First-principles data

compound & system & functional & remark & result \\
\hline
CrP$_2$/AlGaN$_2$(10$\bar{1}$0) stack & - & r²SCAN with HSE06 band edges & this method failed its lab check & electron barrier 1.63 eV; hole barrier 2.56 eV \\
cubic BaMoO$_3$(100) deposited on monoclinic SrNb$_2$O$_6$(011) & - & r²SCAN+rVV10 with HSE06 band edges & this method failed a lab check: a barrier's change between two metals on one substrate & electron barrier 1.19 eV; hole barrier 3.32 eV \\
F-43m InSb(100) on Fm-3m LiF(100) & - & r²SCAN+rVV10 with HSE06 band edges & - & valence offset (film less substrate) 6.03 eV; conduction offset (film less substrate) -5.73 eV \\
LaTe/ZnO(0001) stack & - & r²SCAN with HSE06 band edges & this method failed its lab check & electron barrier -1.16 eV; hole barrier 3.66 eV \\
rock-salt NiO(100) on a monoclinic SrBiO$_3$(010) substrate & - & r²SCAN+rVV10 with HSE06 band edges & - & valence offset (film less substrate) -0.93 eV; conduction offset (film less substrate) 2.61 eV \\
H in an interstitial site at the interface between TiSi(010) and the Si(110) substrate & sheet concentration of 1.59×10¹⁴ atoms/cm² & DFT (r2SCAN) & the contact is strongly strained; an idealized interface; this method failed its lab check & energy relative to the main interface site (as an interstitial, in the interior of Si) 1.77 eV; energy relative to the main interface site (as an interstitial, in the interface) 0.00 eV; energy relative to the main interface site (as an interstitial, in the interior of TiSi) 0.42 eV \\
cubic ScPd$_3$(110) grown on orthorhombic MgGeN$_2$(010) & - & r²SCAN+rVV10 & - & shortest distance across 2.04 Å; interface dipole -0.27 eV \\
Hf2Si on O-terminated diamond(001) & - & DFT (r2SCAN) & - & interface energy -3.83 J/m² \\